{"formula": "diamond-cubic germanium", "case": "S–Bi complex (SGe–BiGe), M_tot = 1 μ_B at q = 0, M_tot = 0 μ_B at q = -1", "xc": "HISS", "remark": "it has rearranged away from the named sites; one charge is never the lowest (negative U); this method missed its lab check", "ε(0/-) − E_v [eV]": 0.93, "E_c − ε(0/-) [eV]": 0.13}
{"formula": "monoclinic hafnium oxide", "case": "vacancy–vacancy complex (VO–VHf), at the O site with 3 Hf neighbors (average distance 2.08 Å), spin moment 2 μB in the +2 charge state and 1 μB in the +1 charge state", "xc": "HSE06", "ε(2+/+) − E_v [eV]": 0.65, "E_c − ε(2+/+) [eV]": 5.07}
{"formula": "m-zirconia", "case": "Zn atom occupying a Zr lattice site (ZnZr), M_tot = 0 μ_B at q = 0, M_tot = 1 μ_B at q = -1", "xc": "r2SCAN", "remark": "one charge is never the lowest (negative U); this method missed its lab check", "ε(0/-) − E_v [eV]": 0.79, "E_c − ε(0/-) [eV]": 3.36}
{"formula": "AlGa7As8", "sg": "F-43m", "case": "interstitial Au atom (Au_{i}), ordered phase of the alloy", "xc": "HSE06", "remark": "a lower state may be missing; spin-orbit coupling matters here, and is left out; less sure for a partly filled d or f shell; this method missed its lab check", "ε(+/-) − E_v [eV]": 1.24, "E_c − ε(+/-) [eV]": 0.24}
{"formula": "CuAu-ordered GaAlAs2", "sg": "P-4m2", "case": "interstitial Pd, an ordered alloy", "xc": "HSE06", "remark": "a lower state may be missing; less sure for a partly filled d or f shell; a charge may not be stable; this method missed its lab check", "ε(+/0) − E_v [eV]": 0.08, "E_c − ε(+/0) [eV]": 1.76}
{"formula": "rhombohedral barium titanate", "case": "Ir atom occupying a Ba lattice site (IrBa)", "xc": "r2SCAN with HSE06 band edges", "remark": "spin-orbit coupling matters here, and is left out; less sure for a partly filled d or f shell; the host's gap is unsure", "ε(+/-) − E_v [eV]": 2.73, "E_c − ε(+/-) [eV]": 1.23}
{"formula": "Ga3AlP4", "sg": "P-43m", "case": "Sr on Ga's site, an ordered alloy", "xc": "r2SCAN with HSE06 band edges", "remark": "this method missed its lab check", "ε(0/-) − E_v [eV]": 0.68, "E_c − ε(0/-) [eV]": 1.61}
{"formula": "beta-gallium oxide", "case": "Os atom occupying a Ga lattice site (OsGa), at the Ga site with 6 O neighbors (average distance 2.00 Å), spin moment 3 μB in the +2 charge state and 2 μB in the +1 charge state", "xc": "DD-r2SCAN", "ε(2+/+) − E_v [eV]": 2.51, "E_c − ε(2+/+) [eV]": 3.03}
{"formula": "Cl at an outer S lattice site in unsupported single-layer TiS3", "xc": "rev-vdW-DF2", "remark": "a carrier spreads over the cell; such values missed their lab check", "ε(+/0) − E_v [eV]": -0.11, "E_c − ε(+/0) [eV]": 0.41, "absolute (+1/0) transition level (vacuum level = 0) [eV]": -5.69}
{"formula": "W substituting for Te in free-standing monolayer 2H-MoTe2", "xc": "HSE06", "remark": "such values missed their lab check", "ε(2+/+) − E_v [eV]": -0.26, "E_c − ε(2+/+) [eV]": 1.83, "absolute (+2/+1) transition level (vacuum level = 0) [eV]": -5.48, "ε(+/0) − E_v [eV]": 0.34, "E_c − ε(+/0) [eV]": 1.23, "absolute (+1/0) transition level (vacuum level = 0) [eV]": -4.87}
{"formula": "hexagonal germanium dioxide", "case": "Y–F complex (YGe–FO), most stable configuration of each charge state", "xc": "HSE06", "remark": "not checked against measurements", "ε(0/2-) − E_v [eV]": 5.12, "shift per unit pressure of the (0/-2) defect level measured from the valence band edge, E_T − E_V [meV/GPa]": 11, "d[E_C − ε(0/-2)]/dP [meV/GPa]": 45}
{"formula": "β-silicon nitride", "case": "H–Mg complex (H_{i}–Mg_{Si}), most stable configuration of each charge state", "xc": "HSE06", "remark": "not checked against measurements", "ε(0/-) − E_v [eV]": 0.70, "shift per unit pressure of the (0/-1) defect level measured from the valence band edge, E_T − E_V [meV/GPa]": 0, "d[E_C − ε(0/-1)]/dP [meV/GPa]": 14}
{"formula": "Ga on Mo's site in free-standing monolayer 2H-MoSe2", "xc": "r2SCAN+rVV10 + spin-orbit coupling", "remark": "such values missed their lab check", "ε(+/0) − E_v [eV]": -0.19, "E_c − ε(+/0) [eV]": 1.65, "absolute (+1/0) transition level (vacuum level = 0) [eV]": -5.67, "ε(0/-) − E_v [eV]": 0.88, "E_c − ε(0/-) [eV]": 0.59, "absolute (0/-1) transition level (vacuum level = 0) [eV]": -4.60}
{"formula": "extra Ge atom in organosilicate glass (SiCOH) with one methyl group to three Si", "case": "mean of per-cell minimum-energy sites", "xc": "r2SCAN+rVV10 on r2SCAN geometries", "remark": "not checked against measurements; the glass is a bond-switching model", "ε(2+/+) − E_v [eV]": 1.84, "ε(+/0) − E_v [eV]": 2.03}
{"formula": "hafnon (hafnium silicate)", "case": "Y–Y complex (YHf–YHf), most stable configuration of each charge state", "xc": "HSE06", "remark": "not checked against measurements", "ε(0/-) − E_v [eV]": 0.53, "shift per unit pressure of the (0/-1) defect level measured from the valence band edge, E_T − E_V [meV/GPa]": -2, "d[E_C − ε(0/-1)]/dP [meV/GPa]": 26}
{"formula": "zinc-blende SiGe", "sg": "F-43m", "case": "C on Si's site next to a vacancy of Ge, an ordered alloy, net spin 0 μB at charge 0 and 1 μB at charge -1", "xc": "HISS", "remark": "the same atoms are lower as another defect; the spin is unsure; may be a broken-symmetry spin state; this method missed its lab check", "ε(0/-) − E_v [eV]": 0.78, "E_c − ε(0/-) [eV]": 0.57}